Calculated properties

Within DFT-r2SCAN, CuNiF₈ [C2/c] is found to have a volume of 11.2 Å³ per atom. LuAg₃Br₆ [P2/c] (no spin) was studied in r2SCAN+rVV10, where its volume equals 27.6 Å³ per atom. Sn3MoO6 [P-1] was studied in r2SCAN+rVV10, where its net magnetic moment equals 0.00 μB per atom. Within r2SCAN+rVV10, ZnSn₂Sb₂ [P6₃/mmc] is found to have a density of 6.20 g/cm³, an energy above competing phases of 175 meV/atom, a cohesive energy of 2.73 eV/atom and a states at Fermi level of 0.32 per eV per atom.